Relaxed structures from a DFT study of an adlayer of Cp on Si-terminated Mo5Si3(110)

They can include metastable forms and reference structures, such as a clean host or a free molecule. Learned potentials proposed many of the starting structures, and made any amorphous part.

A slab (C25H25Mo50Si40), relaxed in rev-vdW-DF2 with the first 35 atoms held:
140
Lattice="14.0363 0 0 -6.6495 11.9353 0 0 0 25" pbc="T T F"
Si 1.071 0.597 6
Si 3.213 1.79 6
Si 5.356 2.984 6
Si 7.498 4.177 6
Si 9.64 5.371 6
Si -2.254 6.564 6
Si -0.111 7.758 6
Si 2.031 8.951 6
Si 4.173 10.145 6
Si 6.316 11.339 6
Mo 5.286 0.589 7.01
Mo 10.893 0.604 7.01
Mo 1.141 2.991 7.01
Mo 9.571 2.977 7.01
Mo -0.181 5.364 7.01
Mo 5.425 5.378 7.01
Mo -4.326 7.765 7.01
Mo 4.104 7.751 7.01
Mo -5.648 10.138 7.01
Mo -0.042 10.152 7.01
Si 8.089 0.597 7.129
Si -1.662 2.984 7.129
Si 2.622 5.371 7.129
Si 6.907 7.758 7.129
Si -2.845 10.145 7.129
Mo 2.634 0.311 8.058
Mo -0.491 0.882 8.058
Mo 6.918 2.699 8.058
Mo 3.793 3.269 8.058
Mo -2.833 5.086 8.058
Mo 8.078 5.656 8.058
Mo 1.451 7.473 8.058
Mo -1.674 8.043 8.058
Mo 5.736 9.86 8.058
Mo 2.611 10.43 8.058
Mo 9.166 1.185 9.419
Si 4.803 1.38 9.397
Si 1.585 2.177 9.386
Mo 11.334 2.394 9.391
Mo -0.604 3.582 9.398
Si 9.138 3.792 9.362
Si 5.862 4.55 9.375
Mo 1.564 4.798 9.414
Mo 3.676 5.967 9.409
Si -0.637 6.183 9.363
Si -3.876 6.957 9.375
Mo 5.842 7.169 9.385
Mo 7.958 8.363 9.418
Si 3.66 8.579 9.399
Si 0.434 9.338 9.377
Mo -3.922 9.577 9.41
Mo -1.774 10.738 9.413
Si 7.921 10.96 9.406
Si 4.719 11.714 9.385
Mo 7.057 0.013 9.544
Mo 8.065 5.667 10.711
Mo -1.698 8.053 10.722
Mo 2.622 0.307 10.848
Mo -0.493 0.922 10.788
Mo 6.937 2.617 10.753
Mo 3.762 3.289 10.75
Mo 11.209 5.067 10.827
Mo 1.455 7.454 10.776
Mo 5.767 9.842 10.805
Mo 2.599 10.511 10.825
Mo 10.932 0.685 11.695
Mo 9.601 2.97 11.684
Mo -0.162 5.36 11.671
Mo 5.453 5.373 11.692
Si 6.855 7.713 11.715
Si -2.858 10.149 11.705
Si -1.665 3.005 11.764
Mo 1.099 3.051 11.755
Si 2.639 5.381 11.782
Mo 4.119 7.724 11.769
Mo 9.676 7.787 11.792
Mo -0.173 10.065 11.753
Mo 5.252 0.562 11.855
Mo 8.409 10.085 11.855
Si 8.281 0.724 11.993
Si 5.381 3.04 12.728
Si 7.515 4.126 12.741
Si 3.267 1.837 12.831
Si 9.586 5.385 12.799
Si -2.259 6.586 12.798
Si -0.14 7.689 12.789
Si 1.947 8.982 12.754
Si 4.206 10.232 12.829
Si 6.296 11.37 12.776
Si 1.018 0.531 12.85
C -0.198 11.476 13.555
H 9.405 7.901 13.709
H -0.218 10.332 13.716
C -4.976 9.014 13.812
C 7.74 0.276 13.855
C 0.678 2.924 14.089
C 4.354 7.817 14.123
C 5.394 0.242 14.228
H -0.399 3.07 14.197
H 1.941 11.593 14.174
H 5.404 7.564 14.286
H 6.921 8.514 14.394
H -2.94 9.852 14.352
C 1.185 1.524 14.476
C 3.938 9.262 14.476
H -2.188 11.693 14.508
C -3.992 9.761 14.621
C 2.678 1.831 14.708
C 2.417 9.047 14.661
C 7.841 9.028 14.65
C 7.356 1.321 14.819
C 1.553 3.851 14.812
C 10.002 5.547 14.797
C -2.722 6.294 14.834
C 3.403 6.962 14.838
H 1.344 4.916 14.926
C 6.008 1.309 15.02
H 3.57 5.897 14.999
C 2.687 3.226 15.225
H 9.104 6.062 15.17
H -2.715 7.343 15.158
C 2.302 7.667 15.208
H 1.868 9.837 15.19
H 3.216 1.077 15.291
H 8.057 2.012 15.281
C 10.31 4.223 15.304
H 0.699 1.108 15.382
H 9.589 3.41 15.359
C -1.763 5.363 15.36
H 4.427 9.653 15.391
H -0.704 5.582 15.486
C 11.666 4.122 15.596
H 5.459 1.965 15.694
H 3.542 3.69 15.719
H 1.418 7.286 15.721
C 8.075 9.769 15.784
C -4.595 10.218 15.768
H 12.177 3.22 15.93
H -4.124 10.827 16.54
H 7.342 9.998 16.556

A slab (C25H25Mo50Si40), relaxed in rev-vdW-DF2 with the first 35 atoms held:
140
Lattice="14.0363 0 0 -6.6495 11.9353 0 0 0 25" pbc="T T F"
Si 1.071 0.597 6
Si 3.213 1.79 6
Si 5.356 2.984 6
Si 7.498 4.177 6
Si 9.64 5.371 6
Si -2.254 6.564 6
Si -0.111 7.758 6
Si 2.031 8.951 6
Si 4.173 10.145 6
Si 6.316 11.339 6
Mo 5.286 0.589 7.01
Mo 10.893 0.604 7.01
Mo 1.141 2.991 7.01
Mo 9.571 2.977 7.01
Mo -0.181 5.364 7.01
Mo 5.425 5.378 7.01
Mo -4.326 7.765 7.01
Mo 4.104 7.751 7.01
Mo -5.648 10.138 7.01
Mo -0.042 10.152 7.01
Si 8.089 0.597 7.129
Si -1.662 2.984 7.129
Si 2.622 5.371 7.129
Si 6.907 7.758 7.129
Si -2.845 10.145 7.129
Mo 2.634 0.311 8.058
Mo -0.491 0.882 8.058
Mo 6.918 2.699 8.058
Mo 3.793 3.269 8.058
Mo -2.833 5.086 8.058
Mo 8.078 5.656 8.058
Mo 1.451 7.473 8.058
Mo -1.674 8.043 8.058
Mo 5.736 9.86 8.058
Mo 2.611 10.43 8.058
Mo 7.023 0.008 9.391
Mo 9.152 1.179 9.45
Si 4.817 1.409 9.373
Si 1.582 2.16 9.38
Mo 11.319 2.381 9.438
Mo -0.603 3.575 9.403
Si 9.116 3.784 9.389
Si 5.893 4.569 9.381
Mo 1.576 4.788 9.41
Mo 3.674 5.974 9.411
Si -0.625 6.175 9.38
Si -3.87 6.949 9.371
Mo 5.849 7.171 9.415
Mo 7.96 8.352 9.4
Si 3.663 8.585 9.398
Si 0.448 9.347 9.379
Mo -3.914 9.571 9.408
Mo -1.796 10.731 9.402
Si 7.905 10.949 9.396
Si 4.702 11.703 9.415
Mo -1.693 8.075 10.708
Mo 2.629 0.276 10.778
Mo 13.495 0.896 10.83
Mo 6.944 2.671 10.781
Mo 3.798 3.318 10.766
Mo 11.201 5.043 10.79
Mo 8.086 5.683 10.761
Mo 1.471 7.453 10.795
Mo 5.763 9.805 10.842
Mo 2.619 10.48 10.835
Mo 5.249 0.574 11.687
Mo 1.161 3.095 11.673
Mo -0.18 5.394 11.723
Mo 5.42 5.356 11.72
Mo -4.309 7.765 11.699
Mo -0.141 10.172 11.68
Si 7.966 0.544 11.76
Mo 9.569 2.946 11.818
Si -1.58 3.045 11.76
Si 2.627 5.39 11.823
Mo 4.121 7.682 11.767
Si 6.933 7.747 11.759
Mo -5.605 10.101 11.768
Si -2.863 10.144 11.814
Mo 10.851 0.691 11.853
Si 3.209 1.823 12.724
Si 7.473 4.224 12.746
Si -2.258 6.628 12.741
Si 1.075 0.789 12.776
Si -0.18 7.79 12.769
Si 1.874 9.025 12.782
Si 4.177 10.221 12.828
Si 6.249 11.375 12.835
Si 5.388 2.948 12.876
Si 9.648 5.385 12.861
C 10.266 1.697 13.828
H 9.62 2.663 13.762
C 4.348 7.803 14.125
C 8.251 10.012 14.125
H 8.538 0.297 14.348
H 5.402 7.56 14.3
H 7.934 8.979 14.293
H 12.238 2.689 14.395
C 3.938 9.251 14.461
C 7.21 11.096 14.472
C 9.515 0.695 14.624
C 0.749 0.379 14.657
C 11.465 1.965 14.654
C 2.418 9.073 14.658
C 5.557 2.626 14.847
C 9.854 5.311 14.845
C 3.362 6.968 14.818
C -4.553 10.441 14.793
H 5.266 1.571 14.941
H -3.676 9.803 14.904
H 3.487 5.897 14.959
H 9.519 4.306 15.134
H -1.944 4.962 15.082
H 0.32 1.255 15.159
H 7.782 2.35 15.217
C -2.785 5.643 15.2
C 2.272 7.692 15.188
H 1.891 9.887 15.173
C -4.627 11.746 15.171
H 3.583 3.667 15.292
H 7.987 6.544 15.258
C 6.898 2.968 15.358
C 9.068 6.453 15.362
H 4.438 9.649 15.366
H 6.619 10.867 15.381
C 4.661 3.637 15.454
H 2.815 0.396 15.638
H 1.369 7.305 15.659
C 10.219 0.402 15.765
C 11.425 1.186 15.782
C -2.774 6.859 15.853
C 9.917 7.356 15.945
C 6.789 4.08 16.159
C 5.416 4.508 16.194
H -1.887 7.372 16.223
H -4.41 8.302 16.396
H 3.28 11.612 16.525
H 12.19 1.143 16.557
H 7.605 4.564 16.694
H 5.048 5.387 16.722

A slab (C25H25Mo50Si40), relaxed in rev-vdW-DF2 with the first 35 atoms held:
140
Lattice="14.0363 0 0 -6.6495 11.9353 0 0 0 25" pbc="T T F"
Si 1.071 0.597 6
Si 3.213 1.79 6
Si 5.356 2.984 6
Si 7.498 4.177 6
Si 9.64 5.371 6
Si -2.254 6.564 6
Si -0.111 7.758 6
Si 2.031 8.951 6
Si 4.173 10.145 6
Si 6.316 11.339 6
Mo 5.286 0.589 7.01
Mo 10.893 0.604 7.01
Mo 1.141 2.991 7.01
Mo 9.571 2.977 7.01
Mo -0.181 5.364 7.01
Mo 5.425 5.378 7.01
Mo -4.326 7.765 7.01
Mo 4.104 7.751 7.01
Mo -5.648 10.138 7.01
Mo -0.042 10.152 7.01
Si 8.089 0.597 7.129
Si -1.662 2.984 7.129
Si 2.622 5.371 7.129
Si 6.907 7.758 7.129
Si -2.845 10.145 7.129
Mo 2.634 0.311 8.058
Mo -0.491 0.882 8.058
Mo 6.918 2.699 8.058
Mo 3.793 3.269 8.058
Mo -2.833 5.086 8.058
Mo 8.078 5.656 8.058
Mo 1.451 7.473 8.058
Mo -1.674 8.043 8.058
Mo 5.736 9.86 8.058
Mo 2.611 10.43 8.058
Mo 9.166 1.185 9.419
Si 4.803 1.38 9.397
Si 1.585 2.177 9.386
Mo 11.335 2.394 9.391
Mo -0.603 3.582 9.398
Si 9.139 3.792 9.362
Si 5.863 4.55 9.375
Mo 1.565 4.797 9.414
Mo 3.676 5.966 9.409
Si -0.636 6.183 9.363
Si -3.876 6.957 9.375
Mo 5.843 7.168 9.385
Mo 7.958 8.363 9.418
Si 3.66 8.579 9.399
Si 0.434 9.338 9.377
Mo -3.922 9.577 9.41
Mo -1.774 10.738 9.413
Si 7.921 10.96 9.406
Si 4.72 11.714 9.385
Mo 7.057 0.013 9.544
Mo 8.066 5.666 10.711
Mo -1.697 8.053 10.722
Mo 2.622 0.306 10.848
Mo -0.493 0.922 10.788
Mo 6.937 2.617 10.753
Mo 3.763 3.288 10.75
Mo 11.21 5.067 10.826
Mo 1.455 7.453 10.776
Mo 5.768 9.841 10.804
Mo 2.6 10.511 10.825
Mo 10.933 0.684 11.695
Mo 9.602 2.97 11.684
Mo -0.161 5.36 11.672
Mo 5.454 5.373 11.692
Si 6.855 7.713 11.714
Si -2.857 10.149 11.705
Si -1.665 3.005 11.764
Mo 1.101 3.051 11.755
Si 2.64 5.381 11.781
Mo 4.12 7.723 11.769
Mo 9.677 7.786 11.792
Mo -0.173 10.065 11.752
Mo 5.254 0.561 11.855
Mo 8.41 10.083 11.854
Si 8.283 0.724 11.993
Si 5.382 3.04 12.728
Si 7.517 4.126 12.741
Si 1.018 0.53 12.849
Si 3.268 1.835 12.831
Si 9.59 5.383 12.799
Si -2.257 6.588 12.796
Si -0.139 7.689 12.788
Si 1.948 8.982 12.753
Si 4.208 10.23 12.829
Si 6.296 11.37 12.775
C -0.195 11.476 13.555
H 9.404 7.899 13.71
H -0.216 10.332 13.716
C -4.98 9.011 13.812
C 7.744 0.276 13.854
C 0.682 2.923 14.09
C 4.354 7.812 14.121
C 5.397 0.242 14.228
H -0.395 3.071 14.198
H 1.944 11.592 14.172
H 5.402 7.557 14.285
H 6.919 8.498 14.389
H -2.951 9.863 14.356
C 1.187 1.522 14.476
C 3.939 9.258 14.475
H -2.184 11.693 14.51
C 7.835 9.018 14.646
C -4.003 9.764 14.623
C 2.68 1.827 14.708
C 2.418 9.044 14.659
C 7.36 1.321 14.818
C 1.558 3.849 14.815
C 10.01 5.541 14.799
C -2.723 6.3 14.839
C 3.401 6.958 14.835
H 1.35 4.913 14.93
C 6.013 1.309 15.02
H 3.566 5.893 14.995
C 2.691 3.221 15.227
H 9.107 6.046 15.173
H -2.725 7.353 15.153
C 2.301 7.664 15.206
H 1.871 9.835 15.19
H 3.217 1.071 15.29
H 8.061 2.013 15.279
C 10.33 4.219 15.304
H 0.7 1.107 15.382
H 9.619 3.398 15.354
C -1.755 5.382 15.367
H 4.429 9.647 15.391
H -0.699 5.613 15.495
C 11.686 4.134 15.601
H 5.464 1.966 15.695
H 3.547 3.683 15.721
H 1.417 7.285 15.717
C 8.061 9.762 15.779
C -4.612 10.219 15.767
H 12.206 3.237 15.936
H 7.325 9.988 16.55
H -4.149 10.833 16.54

A slab (C25H25Mo50Si40), relaxed in rev-vdW-DF2 with the first 35 atoms held:
140
Lattice="14.0363 0 0 -6.6495 11.9353 0 0 0 25" pbc="T T F"
Si 1.071 0.597 6
Si 3.213 1.79 6
Si 5.356 2.984 6
Si 7.498 4.177 6
Si 9.64 5.371 6
Si -2.254 6.564 6
Si -0.111 7.758 6
Si 2.031 8.951 6
Si 4.173 10.145 6
Si 6.316 11.339 6
Mo 5.286 0.589 7.01
Mo 10.893 0.604 7.01
Mo 1.141 2.991 7.01
Mo 9.571 2.977 7.01
Mo -0.181 5.364 7.01
Mo 5.425 5.378 7.01
Mo -4.326 7.765 7.01
Mo 4.104 7.751 7.01
Mo -5.648 10.138 7.01
Mo -0.042 10.152 7.01
Si 8.089 0.597 7.129
Si -1.662 2.984 7.129
Si 2.622 5.371 7.129
Si 6.907 7.758 7.129
Si -2.845 10.145 7.129
Mo 2.634 0.311 8.058
Mo -0.491 0.882 8.058
Mo 6.918 2.699 8.058
Mo 3.793 3.269 8.058
Mo -2.833 5.086 8.058
Mo 8.078 5.656 8.058
Mo 1.451 7.473 8.058
Mo -1.674 8.043 8.058
Mo 5.736 9.86 8.058
Mo 2.611 10.43 8.058
Mo 9.15 1.203 9.382
Si 4.854 1.409 9.388
Si 1.599 2.167 9.372
Mo 11.319 2.406 9.411
Mo -0.598 3.558 9.418
Si 9.11 3.814 9.384
Si 5.894 4.58 9.392
Mo 1.567 4.772 9.408
Mo 3.677 5.956 9.403
Si -0.628 6.17 9.389
Si -3.855 6.945 9.391
Mo 5.831 7.184 9.392
Mo 7.971 8.336 9.427
Si 3.639 8.586 9.383
Si 0.421 9.332 9.403
Mo -3.908 9.543 9.41
Mo -1.769 10.726 9.412
Si 7.915 10.933 9.396
Si 4.674 11.719 9.393
Mo 0.388 11.933 9.426
Mo 2.64 0.27 10.738
Mo 13.512 0.901 10.77
Mo 6.918 2.67 10.821
Mo 3.785 3.292 10.773
Mo -2.807 5.05 10.778
Mo 8.065 5.705 10.802
Mo 1.477 7.436 10.779
Mo -1.643 8.058 10.83
Mo 5.765 9.85 10.829
Mo 2.574 10.461 10.811
Si 8.163 0.651 11.709
Mo 1.134 2.99 11.688
Mo 9.597 2.976 11.69
Mo 4.09 7.72 11.689
Si 6.83 7.732 11.734
Si -2.831 10.122 11.696
Mo 5.239 0.48 11.806
Mo 10.885 0.642 11.769
Si 12.375 2.978 11.805
Mo -0.141 5.315 11.765
Si 2.637 5.363 11.766
Mo 5.396 5.399 11.771
Mo 9.688 7.786 11.801
Mo -5.57 10.08 11.833
Mo -0.035 10.204 11.85
Si 1.097 0.608 12.74
Si 3.163 1.768 12.761
Si 5.324 2.864 12.782
Si 7.567 4.174 12.829
Si 9.654 5.324 12.781
Si -2.312 6.556 12.806
Si -0.034 7.804 12.839
Si 2.065 8.922 12.789
Si 4.144 10.075 12.826
Si 6.431 11.303 12.814
H -4.063 8.245 13.703
H 5.192 0.153 13.784
C -4.955 8.986 13.824
C -0.591 11.323 13.825
C 10.603 0.508 14.134
C 0.206 5.419 14.128
C 5.595 5.541 14.141
H 9.541 0.715 14.252
H 7.67 0.889 14.342
H 1.274 5.221 14.264
H 5.926 6.571 14.29
H -3.649 10.804 14.328
H -1.901 9.557 14.429
C 6.618 4.437 14.484
C -0.25 6.847 14.477
H 7.608 7.397 14.488
C 4.388 11.01 14.48
C -4.425 10.113 14.646
C -1.012 10.149 14.625
C 0.537 11.881 14.59
C 5.655 3.244 14.673
C -1.76 6.608 14.693
C 8.112 8.331 14.725
C 5.895 11.241 14.685
C -0.718 4.543 14.849
C 11.529 1.376 14.857
C 4.373 5.162 14.855
H 11.348 2.44 15.016
H -0.53 3.48 15.011
H 3.543 5.851 15.029
C 12.641 0.684 15.231
H 6.061 2.358 15.179
C 4.412 3.852 15.221
C -1.836 5.221 15.227
H -2.31 7.391 15.235
H 6.451 10.441 15.183
H 7.214 4.65 15.394
H 0.249 7.259 15.375
H 3.891 10.598 15.38
H -0.514 1.077 15.74
H 3.624 3.291 15.723
H 11.324 4.811 15.73
C -0.173 10.024 15.711
C 0.788 11.088 15.683
C 8.072 8.998 15.92
C -5.052 10.114 15.864
H 1.58 11.243 16.416
H -0.233 9.248 16.473
H -4.894 10.844 16.657
H 7.456 8.732 16.779

A slab (C30H30Mo50Si40), relaxed in rev-vdW-DF2 with the first 35 atoms held:
150
Lattice="14.0363 0 0 -6.6495 11.9353 0 0 0 25" pbc="T T F"
Si 1.071 0.597 6
Si 3.213 1.79 6
Si 5.356 2.984 6
Si 7.498 4.177 6
Si 9.64 5.371 6
Si -2.254 6.564 6
Si -0.111 7.758 6
Si 2.031 8.951 6
Si 4.173 10.145 6
Si 6.316 11.339 6
Mo 5.286 0.589 7.01
Mo 10.893 0.604 7.01
Mo 1.141 2.991 7.01
Mo 9.571 2.977 7.01
Mo -0.181 5.364 7.01
Mo 5.425 5.378 7.01
Mo -4.326 7.765 7.01
Mo 4.104 7.751 7.01
Mo -5.648 10.138 7.01
Mo -0.042 10.152 7.01
Si 8.089 0.597 7.129
Si -1.662 2.984 7.129
Si 2.622 5.371 7.129
Si 6.907 7.758 7.129
Si -2.845 10.145 7.129
Mo 2.634 0.311 8.058
Mo -0.491 0.882 8.058
Mo 6.918 2.699 8.058
Mo 3.793 3.269 8.058
Mo -2.833 5.086 8.058
Mo 8.078 5.656 8.058
Mo 1.451 7.473 8.058
Mo -1.674 8.043 8.058
Mo 5.736 9.86 8.058
Mo 2.611 10.43 8.058
Mo 7.022 0.018 9.417
Mo 9.164 1.171 9.383
Si 4.827 1.427 9.405
Si 1.602 2.176 9.4
Mo 11.31 2.408 9.408
Mo -0.604 3.558 9.418
Si 9.093 3.779 9.393
Si 5.888 4.545 9.409
Mo 1.558 4.783 9.385
Mo 3.696 5.944 9.424
Si -0.639 6.174 9.367
Si 10.146 6.928 9.375
Mo 5.856 7.152 9.445
Mo 7.97 8.348 9.388
Si 3.662 8.543 9.381
Si 0.395 9.34 9.388
Mo -3.901 9.566 9.385
Mo -1.787 10.761 9.429
Si -6.096 10.986 9.387
Si 4.732 11.727 9.377
Mo -1.678 8.071 10.726
Mo 2.581 10.416 10.71
Mo -0.514 0.925 10.839
Mo 6.93 2.647 10.807
Mo 3.804 3.321 10.815
Mo 11.216 5.045 10.78
Mo 8.039 5.654 10.846
Mo 1.491 7.466 10.795
Mo 5.743 9.807 10.782
Mo 2.661 0.314 10.854
Si 8.167 0.595 11.705
Mo 10.896 0.57 11.696
Mo -0.203 5.357 11.677
Si 2.555 5.364 11.711
Mo -4.292 7.821 11.675
Mo -5.62 10.116 11.684
Si -2.89 10.111 11.743
Mo 5.352 0.527 11.831
Mo 9.622 2.919 11.76
Mo 1.122 3.047 11.771
Si 12.374 2.979 11.809
Mo 4.159 7.727 11.826
Si 7.018 7.81 11.754
Mo 5.382 5.433 11.851
Mo -0.058 10.145 11.852
Si 4.1 10.183 12.715
Si 3.334 1.786 12.832
Si 5.375 2.98 12.786
Si 9.67 5.496 12.792
Si -2.235 6.587 12.757
Si -0.118 7.726 12.796
Si 2.03 8.957 12.843
Si 6.324 11.216 12.848
Si 1.053 0.527 12.854
Si 7.432 4.143 12.853
C 4.886 6.526 13.839
H 4.609 7.648 13.779
H -0.275 10.387 13.785
C -0.782 11.443 13.812
C 9.494 2.751 14.108
C 1.459 3.3 14.086
H 1.898 4.293 14.147
H 9.192 1.717 14.281
H 7.074 6.944 14.293
H 7.738 0.665 14.351
H -2.864 10.692 14.357
C 2.426 2.161 14.454
C 8.442 3.823 14.458
H 2.881 5.701 14.472
C 6.712 0.418 14.607
C 6.172 6.398 14.562
C -2.03 11.35 14.602
C 9.365 5.042 14.671
C 3.943 5.771 14.68
C 1.41 1.046 14.768
C 10.705 3.161 14.825
H 0.736 6.375 14.783
C 0.618 7.461 14.802
C 1.814 8.358 14.85
C 6.228 10.961 14.801
H 11.558 2.499 14.983
C 0.308 3.081 14.957
H 2.794 7.899 15.025
H 13.092 0.063 15.105
H 8.255 9.957 15.101
H -0.434 3.848 15.189
C 10.628 4.464 15.205
H 8.933 5.902 15.199
H 1.805 0.173 15.301
H 3.053 2.402 15.335
H 4.017 11.136 15.312
C 0.307 1.806 15.425
H 7.848 3.57 15.359
C 7.195 9.978 15.35
C 4.921 10.534 15.372
C -0.392 8.093 15.598
C 4.722 0.23 15.706
C 6.012 0.858 15.705
H -2.634 5.043 15.71
C 4.609 5.217 15.745
C 5.985 5.615 15.68
H -1.401 7.704 15.738
C 1.41 9.478 15.671
H 2.031 10.346 15.888
C 6.529 9.088 16.139
C 0.09 9.318 16.083
H -0.397 1.404 16.153
C 5.123 9.431 16.163
H 3.943 0.397 16.449
H 6.365 1.583 16.439
H 6.756 5.332 16.395
H 4.172 4.567 16.503
H -0.489 10.046 16.647
H 6.966 8.24 16.662
H 4.363 8.909 16.744

A slab (C30H30Mo50Si40), relaxed in rev-vdW-DF2 with the first 35 atoms held:
150
Lattice="14.0363 0 0 -6.6495 11.9353 0 0 0 25" pbc="T T F"
Si 1.071 0.597 6
Si 3.213 1.79 6
Si 5.356 2.984 6
Si 7.498 4.177 6
Si 9.64 5.371 6
Si -2.254 6.564 6
Si -0.111 7.758 6
Si 2.031 8.951 6
Si 4.173 10.145 6
Si 6.316 11.339 6
Mo 5.286 0.589 7.01
Mo 10.893 0.604 7.01
Mo 1.141 2.991 7.01
Mo 9.571 2.977 7.01
Mo -0.181 5.364 7.01
Mo 5.425 5.378 7.01
Mo -4.326 7.765 7.01
Mo 4.104 7.751 7.01
Mo -5.648 10.138 7.01
Mo -0.042 10.152 7.01
Si 8.089 0.597 7.129
Si -1.662 2.984 7.129
Si 2.622 5.371 7.129
Si 6.907 7.758 7.129
Si -2.845 10.145 7.129
Mo 2.634 0.311 8.058
Mo -0.491 0.882 8.058
Mo 6.918 2.699 8.058
Mo 3.793 3.269 8.058
Mo -2.833 5.086 8.058
Mo 8.078 5.656 8.058
Mo 1.451 7.473 8.058
Mo -1.674 8.043 8.058
Mo 5.736 9.86 8.058
Mo 2.611 10.43 8.058
Mo 9.142 1.183 9.395
Si 4.817 1.384 9.399
Si 1.602 2.187 9.391
Mo 11.319 2.393 9.392
Mo -0.605 3.593 9.431
Si 9.131 3.808 9.374
Si 5.899 4.558 9.362
Mo 1.556 4.791 9.429
Mo 3.689 5.956 9.377
Si -0.637 6.201 9.405
Si -3.847 6.969 9.394
Mo 5.85 7.174 9.412
Mo 7.967 8.344 9.414
Si 3.628 8.555 9.389
Si 0.413 9.318 9.407
Mo -3.915 9.566 9.382
Mo -1.781 10.726 9.439
Si 7.908 10.954 9.381
Si 4.687 11.709 9.38
Mo 0.38 11.923 9.436
Mo 2.64 0.301 10.785
Mo -0.486 0.933 10.791
Mo 6.91 2.655 10.767
Mo 3.78 3.282 10.776
Mo -2.789 5.091 10.839
Mo 8.079 5.702 10.758
Mo 1.444 7.423 10.809
Mo -1.675 8.096 10.814
Mo 5.735 9.814 10.762
Mo 2.569 10.424 10.847
Mo 10.908 0.637 11.685
Mo 9.554 2.929 11.671
Si 12.298 2.951 11.745
Si 2.707 5.391 11.712
Mo 5.456 5.386 11.658
Si -2.942 10.124 11.724
Mo 8.36 10.162 11.706
Si 8.156 0.632 11.759
Mo 1.118 3.026 11.826
Mo -0.143 5.308 11.844
Mo 4.131 7.704 11.75
Si 6.913 7.766 11.801
Mo 9.672 7.803 11.77
Mo -0.083 10.22 11.847
Mo 5.33 0.593 11.866
Si 3.222 1.792 12.729
Si 7.502 4.179 12.718
Si 6.315 11.331 12.749
Si 9.622 5.252 12.789
Si -0.118 7.764 12.784
Si 4.202 10.241 12.806
Si 1.063 0.601 12.905
Si 5.333 3.034 12.887
Si -2.173 6.584 12.857
Si 1.942 8.929 12.855
H 5.574 0.347 13.836
H 0.873 3.234 13.775
C 0.354 4.272 13.828
C -0.595 11.223 13.837
C 3.913 7.461 14.079
C -4.193 7.943 14.134
H 3.559 6.441 14.223
H -1.739 3.512 14.326
H -3.886 8.978 14.285
H 2.192 5.464 14.402
H -2.461 10.057 14.367
H 1.507 11.933 14.366
C -3.151 6.863 14.479
C 2.922 8.577 14.461
C -0.902 4.151 14.606
C -1.438 10.306 14.628
C 0.67 11.277 14.607
C 1.175 5.183 14.651
C 9.948 5.654 14.676
C 3.909 9.744 14.68
C 5.145 3.398 14.846
C 5.144 7.786 14.791
C 1.004 0.719 14.871
H 5.332 4.48 14.916
H 5.955 7.072 14.933
C 8.636 7.549 14.855
H 7.809 8.237 15.028
H 1.554 1.65 15.085
H 12.94 1.537 15.228
H 2.901 3.476 15.208
H 10.369 4.774 15.178
C 8.695 6.241 15.224
C 5.146 9.086 15.182
H 3.53 10.613 15.233
H 7.207 2.553 15.339
H -3.994 11.155 15.345
C -0.37 0.756 15.439
C 3.836 2.941 15.361
H -2.557 7.097 15.385
H 2.327 8.343 15.365
C 6.13 2.504 15.501
C -5.023 11.467 15.514
C -0.815 4.93 15.733
H 7.923 5.667 15.738
H 5.968 9.614 15.655
C -0.733 9.847 15.713
C 0.567 10.456 15.704
C 0.468 5.576 15.758
C 4.046 1.868 16.197
C 5.456 1.588 16.263
C 6.886 11.671 16.336
H -1.088 9.119 16.443
H 1.35 10.276 16.44
C -5.923 10.899 16.366
H -1.599 5.062 16.478
H 0.809 6.279 16.517
H 3.276 1.312 16.731
H 5.904 0.761 16.811
H 6.004 11.47 16.944
H 8.283 10.014 16.979
